Computed values

At the r²SCAN+rVV10 level, triclinic Ti(IO$_{3}$)$_{4}$ [P$\bar{1}$] (at 300 K) shows a κ$_{lat}$ (a axis) of 2.4 W/(m K), a lattice thermal conductivity along the b axis of 1.4 W/(m K) and a κ$_{ph}$ ∥ c of 1.5 W/(m K).
At the r2SCAN meta-GGA level, ZnAl2GeN4 [I-42m] (at 600 K) shows a lattice heat conductivity of 33 W/(m K), a phonon thermal conductivity of the isotopically pure crystal of 34 W/(m K), a lattice thermal conductivity κ$_{L}$ for 100 nm grains of 16 W/(m K), a phononic thermal diffusivity of 9.7 mm²/s, a heat capacity at constant volume (C$_{v}$) of 3.37 MJ/(m³ K) and a specific-heat-weighted anharmonic phonon linewidth in percent of frequency of 1.0.